- amorphous InGaZnO4 quenched at 3 K/ps, O atom (neighbours Ga at 1.83 Å (which has 4 O), Zn at 1.97 Å (5 O), In at 2.15 Å (5 O)), quenched structure 6, no defects, broadening of 1 eV, energy axis shifted so the ZnO peak matches experiment: LAK with a full core hole on r²SCAN geometries (remark: not checked against measurements; a learned potential made the glass) X-ray absorption cross-section σ at O K-edge peak 1 of 2 1.11 Mb, σ_abs at O K-edge peak 2 of 2 0.40 Mb
- Ga-Zn-O in the amorphous phase (Ga:Zn at. ratio 1:1), O atom (neighbours Ga at 1.92 Å (which has 4 O), Ga at 1.92 Å (4 O), Zn at 2.04 Å (5 O), Zn at 2.08 Å (4 O)), quenched structure 3, no defects, broadening of 1 eV, energy axis shifted so the ZnO peak matches experiment: r²SCAN with a full core hole (remark: not checked against measurements; a learned potential made the glass) X-ray absorption cross-section σ at O K-edge peak 1 of 2 1.24 Mb, σ_abs at O K-edge peak 2 of 2 1.40 Mb
- Ga-Zn-O in the amorphous phase (Ga:Zn at. ratio 5:1), O atom (neighbours Ga at 1.85 Å (which has 4 O), Ga at 1.87 Å (4 O), Ga at 2.03 Å (4 O); 2.97 Å from the defect) at an O vacancy (charge +2; the missing O was bonded to 3 Ga and 1 Zn; nearest metals Ga at 1.9 Å, Zn at 2.4 Å, Ga at 2.4 Å, Ga at 2.5 Å and Ga at 3.2 Å), broadened by 1 eV, energy scale aligned to the experimental peak of ZnO: r²SCAN with a full core hole (remark: not checked against measurements; a learned potential made the glass) X-ray absorption cross-section σ at O K-edge peak 1 of 5 1.12 Mb, σ_abs at O K-edge peak 2 of 5 0.80 Mb, O K-edge XANES peak cross-section (peak 3 of 5) 0.54 Mb, O K-edge absorption cross section at the 4th of 5 peaks 0.62 Mb, O K-edge absorption cross section at the 5th of 5 peaks 0.58 Mb
- amorphous In-Ga-Zn oxide (In:Ga:Zn = 3:2:1), O atom (neighbours Ga at 1.91 Å (which has 5 O), In at 2.10 Å (6 O), In at 2.18 Å (6 O), In at 2.20 Å (6 O)), defect-free, quenched sample 5, 1 eV broadening, energy scale calibrated to ZnO's measured peak: r²SCAN with a full core hole (remark: not checked against measurements; a learned potential made the glass) X-ray absorption cross-section σ at O K-edge peak 1 of 3 1.11 Mb, σ_abs at O K-edge peak 2 of 3 0.89 Mb, O K-edge XANES peak cross-section (peak 3 of 3) 0.71 Mb
- In-Zn-O in the amorphous phase (In:Zn at. ratio 2:1), O atom (neighbours In at 2.10 Å (which has 3 O), In at 2.10 Å (5 O), In at 2.24 Å (6 O); 2.3 Å from the defect) at an O vacancy (charge 0; the missing O was bonded to 4 In; nearest metals In at 1.4 Å, In at 2.0 Å, In at 2.4 Å, In at 2.8 Å and Zn at 3.7 Å), broadened by 1 eV, energy scale aligned to the experimental peak of ZnO: LAK with a full core hole on r²SCAN geometries (remark: not checked against measurements; a learned potential made the glass) X-ray absorption cross-section σ at O K-edge peak 1 of 5 0.74 Mb, σ_abs at O K-edge peak 2 of 5 0.81 Mb, O K-edge XANES peak cross-section (peak 3 of 5) 0.66 Mb, O K-edge absorption cross section at the 4th of 5 peaks 0.44 Mb, O K-edge absorption cross section at the 5th of 5 peaks 0.46 Mb
- amorphous In-Ga-Zn oxide (In:Ga:Zn = 1:4:1), O atom (of a hydroxyl; neighbours Ga at 1.97 Å (which has 4 O), Ga at 1.97 Å (5 O); H at 0.983 Å; 0.98 Å from the defect) at interstitial H (charge +1; as a hydroxyl; nearest metals Ga at 2.4 Å, Ga at 2.4 Å, Ga at 2.7 Å, In at 3.1 Å and Ga at 3.1 Å), 1 eV broadening, energy scale calibrated to ZnO's measured peak: r²SCAN with half a core hole (remark: not checked against measurements; a learned potential made the glass) X-ray absorption cross-section σ at O K-edge peak 1 of 2 1.61 Mb, σ_abs at O K-edge peak 2 of 2 0.54 Mb
- Ga-Zn-O in the amorphous phase (Ga:Zn at. ratio 1:2), O atom (of a hydroxyl; neighbours Ga at 1.88 Å (which has 4 O), Zn at 1.96 Å (4 O); H at 0.993 Å; 0.99 Å from the defect) at interstitial H (charge +1; as a hydroxyl; nearest metals Zn at 2.4 Å, Ga at 2.4 Å, Zn at 2.5 Å, Zn at 2.7 Å and Ga at 2.9 Å), broadened by 1 eV, energy scale aligned to the experimental peak of ZnO: r²SCAN with a full core hole (remark: not checked against measurements; a learned potential made the glass) X-ray absorption cross-section σ at O K-edge peak 1 of 2 0.85 Mb, σ_abs at O K-edge peak 2 of 2 1.64 Mb
- In-Zn-O in the amorphous phase (In:Zn at. ratio 1:5), O atom (neighbours Zn at 1.93 Å (which has 4 O), Zn at 2.04 Å (4 O), Zn at 2.07 Å (4 O), In at 2.18 Å (5 O)), quenched structure 3, no defects, broadening of 1 eV, energy axis shifted so the ZnO peak matches experiment: r²SCAN with a full core hole (remark: not checked against measurements; a learned potential made the glass) X-ray absorption cross-section σ at O K-edge peak 1 of 5 0.87 Mb, σ_abs at O K-edge peak 2 of 5 0.80 Mb, O K-edge XANES peak cross-section (peak 3 of 5) 0.57 Mb, O K-edge absorption cross section at the 4th of 5 peaks 0.52 Mb, O K-edge absorption cross section at the 5th of 5 peaks 0.39 Mb